At the PBEsol level, diffusion of the interstitial N in bulk B20 CoSi (remark: the same calculation in r2SCAN missed its lab check) shows a migration barrier of 0.98 eV. At the DD-RSH-CAM level, Fe on Zn's site in MgZn7Se8 (F-43m) (an ordered alloy, on the 24g site with 4 Se neighbours at a mean 2.46 Å) (remark: this method missed its lab check) shows a highest stable charge of 1 e and a lowest stable charge of 0.00 e. At the HSE06 level, a Si dangling bond (backed by one Ge, one O and one Si) with added F near the interface of SiO2 on Si0.5Ge0.5(001) strained to Si (0.7 Å into the Si0.5Ge0.5 from interface 2) (remark: one site in one model; the site was built around H, so may be tight; a lower structure may be missing; not checked against measurements) shows a passivation reaction energy (negative if exothermic) exchanging atoms with F2 molecules (Fermi level at mid-gap of Si0.5Ge0.5) of -4.82 eV and a passivation reaction energy (negative if exothermic) from HF, releasing 1/2 H2 (Fermi level at mid-gap of Si0.5Ge0.5) of -1.91 eV. At the DD-PBE0 on HSE06 geometries level, a fluorine-for-oxygen substitution adjacent to a lanthanum-for-aluminum substitution in alpha-Al₂O₃ (No. 167) (charge 0, spin 1/2, about C1 symmetry, nucleus: Al with 5 O at 1.78 to 2.07 Å, 2.79 Å from the atom with the most spin) (remark: this charge is never the stable one; the isotropic part lacks core polarization) shows an isotropic ²⁷Al hyperfine coupling a of 58.4 MHz and an axial ²⁷Al hyperfine coupling b (A∥ = a + 2b) of 4.93 MHz. According to HSE06, a barium-for-molybdenum substitution in 3R-MoS₂ (No. 160) has a distance from the Ba atom to its nearest neighbour, S (charge 0) of 2.70 Å, a displacement of the Ba atom from the lattice site (charge 0) of 1.16 Å, a distance from the Ba atom to its nearest neighbour, S (charge -1) of 2.70 Å, a displacement of the Ba atom from the lattice site (charge -1) of 1.03 Å, a distance from the Ba atom to its nearest neighbour, S (charge -2) of 2.71 Å and a displacement of the Ba atom from the lattice site (charge -2) of 0.88 Å. At the r2SCAN level, a Ga atom (bonded to 4 O; to 5 O without the defect; 2.40 Å from the defect) at an O vacancy (charge 0; the missing O was bonded to 1 In and 2 Ga; nearest metals Ga at 1.7 Å, In at 1.8 Å, Ga at 2.4 Å, Ga at 3.4 Å and Ga at 3.4 Å) in amorphous indium gallium oxide with an atomic In:Ga ratio of 1:2 (remark: such values missed their lab check; a learned potential made the glass; it may ionize in a larger cell; the sign means little, as η is near 1) shows a quadrupole coupling C_Q of ⁷¹Ga of -23.8 MHz and a field-gradient asymmetry η of 0.99. At the r2SCAN+rVV10 on r2SCAN geometries level, Ir interstitial in a-AlN (charge +3, Fermi level at mid-gap, mean over cells' lowest sites) (remark: not checked against measurements; a learned potential made the glass; charge or spin leaves the guest in some cells) shows a solution energy (against bulk Ir) of 5.60 eV and a solution energy (against a free Ir atom) of -1.98 eV. According to LAK on r2SCAN geometries, a Zn atom (bonded to 4 O; 3.51 Å from the defect) at an O vacancy with one H 2.2 Å away (charge -1; as H on metal; the missing O was bonded to 2 In and 1 Zn; the metals nearest to the vacant site are Zn at 1.7 Å, In at 1.7 Å, In at 1.9 Å, Zn at 3.1 Å and Zn at 3.5 Å) in amorphous In-Zn oxide (In:Zn = 1:1) (remark: such values missed their lab check; a learned potential made the glass; it may ionize in a larger cell; metals trap two of the electrons, and in HSE06 such forms are almost never as stable as charge +1) has a quadrupole coupling C_Q of ⁶⁷Zn of 21.0 MHz. According to r2SCAN+rVV10, the reaction H(surface) + 1/2 Br2(g) → Br(surface) + 1/2 H2(g) on Br-substituted H/4H-SiC(0001) (one H atop each outermost Si, 1.0 H per nm² replaced) (0.98 nm² cell) (remark: this method missed its lab check on metals; on the hexagonally stacked one of this polytype's two terraces) has a mean reaction energy (from zero up to this coverage) of -1.48 eV. At the LDA on PBEsol geometries level, randomly placed Si vacancies in ScSi (Cmcm) (6.2 per 100 lattice sites, or 12% of the Si sites, begun with parallel moments) (remark: from only two cells; relaxed without spin) shows a mean size of an atom's magnetic moment of 0.00 μB and a largest size of an atom's magnetic moment of 0.00 μB. At the r2SCAN+rVV10 level, a single In atom adsorbed on Rh(110) (remark: this method missed its lab check on barriers; the slab's magnetism may be an artefact) shows a hopping diffusion barrier in the easiest direction of 0.304 eV, a hopping diffusion barrier in the second easiest direction of 1.037 eV and a barrier for exchange with a surface atom of 0.717 eV. At the ωB97M-V//ωB97X-D3(BJ) level, the ligand-exchange pathway from TaI₅ + TiCl₄ to TaClI₄ + TiCl₃I in the gas phase (remark: not checked against measurements) shows a reaction enthalpy at 298 K of -6.3 kJ/mol, a Gibbs energy of reaction at 100 °C and 1 bar of -13.7 kJ/mol, a Gibbs energy of reaction at 200 °C and 1 bar of -15.9 kJ/mol, a Gibbs energy of reaction at 300 °C and 1 bar of -18.0 kJ/mol and a Gibbs energy of reaction at 400 °C and 1 bar of -20.2 kJ/mol.